Hf2Nb2Fe7Rh [R3m, rhombohedral] by r2SCAN → compression modulus 168 GPa
RbFeMoO5 [P2_1, monoclinic] by r2SCAN → compression modulus 14 GPa